First-principles data

Y3Mg3Pd2Al (P-62m) by DFT-r2SCAN -> electron occupation of the 4d subshell per yttrium atom 2.1, DOS-weighted average of E − EF over occupied Y 4d states -1.83 eV, electron occupation of the 4d subshell per palladium atom 9.4, DOS-weighted average of E − EF over occupied Pd 4d states -3.26 eV, electron occupation of the 3p subshell per aluminum atom 3.3, DOS-weighted average of E − EF over occupied Al 3p states -2.12 eV
HfZrNiRh (F-43m) by DFT-r2SCAN -> electron occupation of the 4d subshell per rhodium atom 8.3, DOS-weighted average of E − EF over occupied Rh 4d states -3.45 eV
MnAu8Zn5 (I-4) by DFT-r2SCAN -> electron occupation of the 3d subshell per manganese atom 5.5, DOS-weighted average of E − EF over occupied Mn 3d states -3.52 eV, electron occupation of the 5d subshell per gold atom 9.8, DOS-weighted average of E − EF over occupied Au 5d states -4.78 eV, electron occupation of the 3d subshell per zinc atom 10, DOS-weighted average of E − EF over occupied Zn 3d states -7.71 eV
YbPt2B (P6222) by DFT-r2SCAN -> electron occupation of the 2p subshell per boron atom 2.5, DOS-weighted average of E − EF over occupied B 2p states -4.46 eV
Ba3UZrS6 (R-3c) by r²SCAN+rVV10 -> electron occupation of the 3p subshell per sulfur atom 5.0, band center ε_3p − E_VBM of occupied S states -3.79 eV
Sc8CP3S3 (R-3m) by DFT-r2SCAN -> electron occupation of the 3p subshell per sulfur atom 4.8, DOS-weighted average of E − EF over occupied S 3p states -5.19 eV
ScHf2Zn6 (P6/mmm) by DFT-r2SCAN -> electron occupation of the 3d subshell per scandium atom 2.2, DOS-weighted average of E − EF over occupied Sc 3d states -1.67 eV, electron occupation of the 5d subshell per hafnium atom 3.7, DOS-weighted average of E − EF over occupied Hf 5d states -1.94 eV, electron occupation of the 3d subshell per zinc atom 9.9, DOS-weighted average of E − EF over occupied Zn 3d states -7.32 eV
Sc2MgNi2 (Immm) by DFT-r2SCAN -> electron occupation of the 3d subshell per scandium atom 2.0, DOS-weighted average of E − EF over occupied Sc 3d states -1.82 eV, electron occupation of the 3d subshell per nickel atom 8.9, DOS-weighted average of E − EF over occupied Ni 3d states -2.09 eV